Calculated properties

When Pt on W's site in free-standing monolayer 2H-WSe2 is calculated with hybrid DFT (HSE06) (remark: a hybrid suits the metal reservoir poorly; a lower bound, as the guest's own compounds aren't counted; not checked against measurements), the formation energy when neutral (W-rich, with Pt from fcc Pt) is 3.58 eV and the formation energy when neutral (Se-rich, with Pt from fcc Pt) is 1.64 eV. When (OH)_Se in free-standing monolayer GaSe is calculated with r²SCAN+rVV10 (remark: not checked against measurements), the formation energy when neutral (from O2 gas, H2 gas and solid Se) is -0.41 eV. When a single sulfur vacancy in a freestanding 2H-MoS2 monolayer at a biaxial tensile strain of 4% is calculated with r²SCAN+rVV10 (remark: not checked against measurements), the formation energy when neutral (from α-S) is 3.45 eV, the formation energy when neutral (Mo-rich) is 2.14 eV and the formation energy when neutral (S-rich) is 3.45 eV. When vanadium on W's site beside an adatom of H in free-standing monolayer 2H-WS2 is calculated with r²SCAN+rVV10 (remark: the same atoms are lower as another defect; not checked against measurements), the formation energy when neutral (from bcc V, H2 gas and bcc W) is 0.18 eV. We ran hybrid DFT (HSE06) on Au on Pt's site beside a vacancy of Se in free-standing monolayer 1T-PtSe2 (remark: depends on the cell's size; a hybrid suits the metal reservoir poorly; not checked against measurements) and found that its formation energy when neutral (from fcc Au, fcc Pt and solid Se) is 3.43 eV. When W on Mo's site beside an adatom of H in free-standing monolayer 2H-MoSe2 is calculated with hybrid DFT (HSE06) (remark: the same atoms are lower as another defect; not checked against measurements), the formation energy when neutral (from bcc W, H2 gas and bcc Mo) is 2.10 eV. We ran rev-vdW-DF2 on interstitial Fe inside the layer in free-standing monolayer 2H-MoTe2 (remark: not checked against measurements) and found that its formation energy when neutral (from bcc Fe) is 1.29 eV. When Sn_Ga point defect in suspended monolayer GaS is calculated with hybrid DFT (HSE06) (remark: a lower bound, as the guest's own compounds aren't counted; not checked against measurements), the formation energy when neutral (Ga-rich, with Sn from α-Sn) is 2.16 eV and the formation energy when neutral (S-rich, with Sn from α-Sn) is 0.61 eV. When Ge on In's site beside a vacancy of Se in free-standing monolayer InSe is calculated with r²SCAN+rVV10 (remark: not checked against measurements), the formation energy when neutral (from diamond-structure Ge, solid In and solid Se) is 3.55 eV. When Cr on Hf's site in free-standing monolayer 1T-HfS2 is calculated with r²SCAN+rVV10 (remark: depends on the cell's size; a lower bound, as the guest's own compounds aren't counted; not checked against measurements), the formation energy when neutral (Hf-rich, with Cr from bcc Cr) is 3.73 eV and the formation energy when neutral (S-rich, with Cr from bcc Cr) is -1.48 eV. We ran rev-vdW-DF2 on Mo on Zr's site in free-standing monolayer 1T-ZrS2 (remark: not checked against measurements) and found that its formation energy when neutral (from bcc Mo and hcp Zr) is 3.95 eV. We ran r²SCAN+rVV10 on a single-atom H adsorbate on free-standing penta-PdS2 monolayer (remark: not checked against measurements) and found that its formation energy when neutral (from H2 gas) is 0.93 eV.